Calculated properties

Crystal  Symmetry  Theory  Calculated density [g cm⁻³]  Energy relative to the most stable decomposition products [meV per atom]  Crystal binding energy relative to isolated atoms [eV per atom]
Zn$_2$CaN$_2$  P-3m1  r²SCAN  5.39  -96  3.47